First-principles data

Task: estimate the DFT-PBE result for orthorhombic YbScSi$_{2}$ (Amm2, orthorhombic) ((100)-plane biaxial strain: +0.75%) (remark: doubtful).
Answer: average DOS within approximately ±0.2 eV of the Fermi level 0.586 states/eV per atom, average v$_{F}$ 3.446 10⁵ m/s and strain energy per atom 1.052 meV per atom

Q: What does optB88-vdW give for a freestanding sheet of Ti$_{2}$Sn$_{2}$S$_{7}$Se (uniaxial Δa/a$_{0}$ = +3.2%, with a the shortest lattice vector)?
A: The average DOS within approximately ±0.2 eV of the Fermi level is 0.234 states/eV per atom.

Q: What does optB86b-vdW give for monoclinic HfTi$_{3}$Si$_{4}$ (Pm, monoclinic) ((001)-plane biaxial strain: +1%)?
A: The average DOS within approximately ±0.2 eV of the Fermi level is 0.303 states/eV per atom.

Q: What does DFT-PBE give for trigonal Hf$_{3}$Ti$_{3}$C$_{4}$ (P3m1, trigonal) (remark: doubtful)?
A: The average DOS within approximately ±0.2 eV of the Fermi level is 0.268 states/eV per atom.

Q: What does DFT (LDA) give for HfTa2Nb2C5 (Imm2) (+3% biaxial strain in the (001) plane)?
A: The average DOS within approximately ±0.2 eV of the Fermi level is 0.319 states/eV per atom.

Q: What does LAK give for orthorhombic Hf$_{3}$V$_{2}$N$_{5}$ (Immm, orthorhombic)?
A: The average DOS within approximately ±0.2 eV of the Fermi level is 0.328 states/eV per atom, the electron spin polarization in an energy window around E$_{F}$ is 45.04 % and the maximum site-projected spin moment is 2.136 Bohr magnetons.

Q: What does LDA (VWN) give for orthorhombic PdAsSe (Immm, orthorhombic)?
A: The average DOS within approximately ±0.2 eV of the Fermi level is 0.555 states/eV per atom.

Task: estimate the DFT-PBE result for CoPtAl2 (P4/mmm).
Answer: average DOS within approximately ±0.2 eV of the Fermi level 0.327 states/eV per atom, average v$_{F}$ 6.803 10⁵ m/s, electron spin polarization in an energy window around E$_{F}$ 24.75 % and maximum site-projected spin moment 0.784 Bohr magnetons

Q: What does DFT-PBEsol give for trigonal Cu$_{2}$ZrP$_{2}$ (P-3m1, trigonal) (+2.4% [0001] uniaxial strain)?
A: The average DOS within approximately ±0.2 eV of the Fermi level is 0.159 states/eV per atom and the strain energy per atom is 4.976 meV per atom.

Q: What does rev-vdW-DF2 give for trigonal Fe$_{2}$PBr (P3m1, trigonal) (remark: not the ground state)?
A: The average DOS within approximately ±0.2 eV of the Fermi level is 0.972 states/eV per atom, the average v$_{F}$ is 0.788 10⁵ m/s and the maximum site-projected spin moment is 1.993 Bohr magnetons.

Q: What does WC give for Ir2Si (P63/mmc) (at 5 GPa)?
A: The average DOS within approximately ±0.2 eV of the Fermi level is 0.477 states/eV per atom.

Task: estimate the DFT-PBEsol result for monoclinic TiW$_{3}$ (P2/m, monoclinic).
Answer: average DOS within approximately ±0.2 eV of the Fermi level 0.917 states/eV per atom and average v$_{F}$ 3.954 10⁵ m/s

Q: What does DFT-PBEsol give for tetragonal TiWO$_{4}$ (I-4m2, tetragonal) (at the lattice parameters of NbWO$_{4}$)?
A: The average DOS within approximately ±0.2 eV of the Fermi level is 0.370 states/eV per atom.

Task: estimate the DFT-PBE result for ReMoS3Se (P3m1).
Answer: average DOS within approximately ±0.2 eV of the Fermi level 0.597 states/eV per atom, electron spin polarization in an energy window around E$_{F}$ 2.38 % and maximum site-projected spin moment 0.086 Bohr magnetons

Task: estimate the DFT-PBEsol result for CoPd3Ni2 (Amm2) (+3% biaxial strain in the (001) plane).
Answer: average DOS within approximately ±0.2 eV of the Fermi level 1.524 states/eV per atom, electron spin polarization in an energy window around E$_{F}$ -78.06 %, maximum site-projected spin moment 2.017 Bohr magnetons, strain energy per atom 20.71 meV per atom and average in-plane normal stress (+ tensile, − compressive) 8.451 GPa

Q: What does LAK give for AlBNSb (R3m)?
A: The average DOS within approximately ±0.2 eV of the Fermi level is 0.144 states/eV per atom.